DFT results

Q: What does LDA give for CdI2-type SnSe2 (+4.5% uniaxial strain along [11-20]) (remark: without LO-TO splitting)?
A: The highest Γ-point phonon frequency is 233 cm^-1.